First-principles data

Q: What does harmonic transition-state theory on RPBE//rev-vdW-DF2 give for Mo(CH2CHCHCH2)(a) → Mo(CH2CHCHCH)(a) + H(a) on the Mo(110) facet?
A: The log10(k_1/s⁻¹), forward step, T = 200 °C is 7.0, the log10(k_1/s⁻¹), forward step, T = 300 °C is 8.1, the log10(k_1/s⁻¹), forward step, T = 400 °C is 8.9 and the log10 of the reverse rate constant in s⁻¹ at 300 °C, per site at unit coverages is 4.6.

Task: estimate the r²SCAN+rVV10 result for initially unpassivated NiAl(110) with chlorine adsorbed to an areal density of 13.0 atoms/nm² (periodic surface cell, 0.92 nm² in area) (remark: a rebuilt layer, which a real surface needn't reach).
Answer: mean net atomic charge (Bader) of added Cl with 1 Al neighbours -0.81 e and mean bonded Cl-Al interatomic distance, added Cl attached to 1 Al 2.086 Å

Q: What does transition-state theory on rev-vdW-DF2//r²SCAN+rVV10 give for the reaction O-H* + Ru(EtCp)(dmpd) → O-Ru(dmpd)* + EtCpH (Ru(EtCp)(dmpd) = (2,4-dimethylpentadienyl)(ethylcyclopentadienyl)ruthenium) on β-Si3N4(0001) with 6.0 OH and 6.0 NH per nm² (1.50 nm² cell, gas at 10 Pa) (remark: this method missed its lab check on sticking probabilities; the slab has a lower form; with estimated vibrations)?
A: The log₁₀ of the net reaction rate per surface site (s⁻¹) at 150 °C, side reactions ignored is -17.6, the log₁₀ of the net reaction rate per surface site (s⁻¹) at 250 °C, side reactions ignored is -14.2, the log₁₀ of the net reaction rate per surface site (s⁻¹) at 350 °C, side reactions ignored is -11.9 and the log₁₀ of the net reaction rate per surface site (s⁻¹) at 450 °C, side reactions ignored is -10.3.

Task: estimate the DFT-PBEsol result for polar orthorhombic ZrO2 (space group Pca2_1) with 12.5% of the cations replaced by Nb and 6.25% of the anions replaced by N (zero stress, single Zr28Nb4O60N4 SQS, single domain, axis 1 ∥ long axis, axis 3 ∥ P (fluorite reference)) (remark: not checked against measurements).
Answer: piezoelectric tensor element e33 -1.40 C/m², piezoelectric tensor element e31 -1.89 C/m², piezoelectric tensor element e32 -1.93 C/m², piezoelectric tensor element e15 -0.38 C/m² and piezoelectric tensor element e24 0.86 C/m²

Q: What does DFT (r2SCAN) give for Al on Li's site in ferroelectric LiTaO3 [R3c]?
A: The d_min(Al–O), q = +2 is 1.90 Å and the off-center displacement of Al (charge state +2) is 0.20 Å.

Q: What does DFT (r2SCAN) give for a Ga atom (bonded to 4 O at 1.81 to 1.87 Å) in amorphous InGaZnO4 of low density (5.24 g/cm³) (defect-free, quenched sample 4) (remark: such values missed their lab check; a learned potential made the glass)?
A: The quadrupole interaction constant C_Q of the ⁷¹Ga nucleus is -12.1 MHz and the EFG asymmetry parameter η is 0.36.

Task: estimate the LAK ΔSCF on r²SCAN geometries result for an In atom (neighbours O at 2.07, 2.16, 2.17 and 2.19 Å; H at 1.85 Å; nearest metal In at 3.13 Å; 1.85 Å from the defect) at an O vacancy holding two H (charge 0; as two H on metals; the missing O was bonded to 3 In; nearest metals In at 2.0 Å, In at 2.2 Å, In at 2.5 Å, Zn at 2.6 Å and In at 3.6 Å) in amorphous In-Ga-Zn oxide (In:Ga:Zn = 3:1:1) (remark: not checked against measurements; a learned potential made the glass).
Answer: In 3d binding energy relative to the average for indium in the defect-free film 0.46 eV

Task: estimate the DFT-PBEsol result for vacancy-assisted diffusion of substitutional N on C sites in 3C-SiC (path: the lowest for long-range travel, charge +2) (remark: a rival form or path lies close; the pair may not be bound; not checked against measurements).
Answer: migration volume ΔV_m = ∂E_m/∂P 1.6 Å3, dE_m/dε for in-plane biaxial strain, (001) plane (ε > 0 in tension, min. over orientations) -205 meV/%, maximum ∂E_m/∂ε_biax over orientations, (001) plane, tensile strain positive 301 meV/%, lower limit over orientations of the slope of hopping barrier versus tensile strain, uniaxial loading along [110] -160 meV/% and max. dE_m/dε over orientations (uniaxial stress ∥ [110], tensile ε > 0) 178 meV/%

Q: What does HSE06-D3(BJ)//r²SCAN+rVV10 give for the etch step (*O)2Si(OH)2 + HF(g) → (*O)SiF(OH)2 + *OH (HF breaking the Si-O back bond) on OH-covered SiO2 (0001) surface (α-quartz model) with 9.7 silanediol-type hydroxyls per nm², counted as OH (periodic surface cell, 1.44 nm² in area) (remark: not checked against measurements)?
A: The binding energy of the reactant on the surface before reaction (negative if bound) is -0.55 eV, the reaction energy referenced to the separated reactants is 0.12 eV and the lowest reaction energy found among the sites, separated reactants to product is -0.12 eV.

Task: estimate the harmonic transition-state theory on optB88-vdW//rev-vdW-DF2 result for the reaction Rh(acac)* + O* → Rh(CH3C(O)CHC(CH2)O)* + OH* on Rh(111) (acac: acetylacetonate) (remark: the same calculation in rev-vdW-DF2 missed its lab check on barriers; the barrier may be too low, as DFT didn't follow the whole path).
Answer: log10(k_f/s⁻¹) at 200 °C, per site at unit coverages 1.7, log10(k_f/s⁻¹) at 300 °C, per site at unit coverages 3.4, log10(k_f/s⁻¹) at 400 °C, per site at unit coverages 4.7 and log10 of the reverse rate constant in s⁻¹ at 300 °C, per site at unit coverages 2.3

Q: What does transition-state theory on PBEsol with r²SCAN+rVV10's prefactor give for a single Cu adatom at a close-packed step, with Ge in every second site of its edge, of Cu(100) (remark: the same calculation in r2SCAN+rVV10 missed its lab check on barriers; the added element's arrangement is assumed)?
A: The hopping rate per path for step descent at 25 °C is 0.25 s⁻¹, the hopping rate per path for step descent at 100 °C is 110 s⁻¹, the hopping rate per path for step descent at 250 °C is 120000 s⁻¹ and the hopping rate per path for step descent at 400 °C is 5.7e+06 s⁻¹.

Q: What does RPBE//rev-vdW-DF2 give for MoI4 adsorbed on Si-terminated t-MoSi2(112) (remark: the same calculation in rev-vdW-DF2 missed its lab check on binding energies; some starts fell apart, so it may be short-lived)?
A: The free energy of adsorption with harmonic vibrational contributions at 200 °C and 10 Pa is -0.20 eV, the free energy of adsorption with harmonic vibrational contributions at 300 °C and 10 Pa is 0.10 eV and the free energy of adsorption with harmonic vibrational contributions at 400 °C and 10 Pa is 0.39 eV.